Simulation summary

With r2SCAN+rVV10, we obtain for the band of the bend of CH bonded to two C and Ru (mixed with the C-C stretch of CH bonded to two C and Ru; the highest in wavenumber of 6 such; 2 modes per cell) at the reacting site before the step C5H5* + H* → CpH (earlier: CpH dissociates at a bond to H) on pristine Ru(0001) (1.0 nm² surface cell) a contrib. of named motion to band of 55 %.
With r2SCAN+rVV10, we obtain for the band of the symmetric Mo-F stretch of F bonded to Mo (one mode per cell) at the reacting site after the step O-MoF5* + H2O → O-MoF4(OH)* + HF (earlier: MoF6 binds at O-H and loses F as HF) on hydroxylated α-Al<sub>2</sub>O<sub>3</sub>(0001) with a bridging OH density of 15.3 nm⁻² (1.4 nm² surface cell) (remark: the product may have lower forms; less sure, as it couples to atoms that were held) a contrib. of named motion to band of 55 %.
Calculations on the band of the rock of CH3 bonded to C (the highest in wavenumber of 5 such; one mode per cell) at the reacting site after the step O-HfCl3* + tBuOH → O-HfCl2(OtBu)* + HCl (earlier: HfCl4 binds at O-H and loses Cl as HCl) on α-cristobalite SiO2(101) with 4.9 single silanols per nm² (1.6 nm² cell) with r2SCAN+rVV10 (remark: the product may have lower forms) yield a contrib. of named motion to band of 73 %.
With r2SCAN+rVV10, we obtain for the band of the skeletal bend at N bonded to two C and two Mo (mixed with the Mo-N stretch of N bonded to two C and two Mo; the lower in wavenumber of 2 such; one mode per cell) at the reacting site after the step NMe2* → MeN=CH2* + H* (earlier: NMe2 is adsorbed alone) on pristine Mo(110) (1.1 nm² surface cell) (remark: the product may have lower forms) a contrib. of named motion to band of 31 %.
With r2SCAN+rVV10, we obtain for the band of the bend of OH bonded to Ga and In (mixed with the bend of NH bonded to C and Si; the lower in wavenumber of 2 such; one mode per cell) at the reacting site before the step O-SiH2(NHtBu)* + H2O → O-SiH2(OH)* + tBuNH2 (earlier: SiH2(NHtBu)2 binds at O-H and loses NHtBu as tBuNH2) on amorphous InGaZnO4 with 6.9 OH per nm² (1.2 nm² cell) (remark: one small patch, and a learned potential made the glass) a contrib. of named motion to band of 48 %.
Calculations on the band of the twist of NH2 bonded to Ru and Si (mixed with the wag of NH2 bonded to Ru and Si; one mode per cell) at the reacting site after the step Ru(chd)(CO)3 → Ru(chd)(CO)2* + CO (chd = 1,3-cyclohexadiene) on β-Si<sub>3</sub>N<sub>4</sub>(0001) with 6.0 NH<sub>2</sub>/nm² and 6.0 NH/nm² (1.5 nm² surface cell) with r2SCAN+rVV10 (remark: the product may have lower forms) yield a contrib. of named motion to band of 55 %.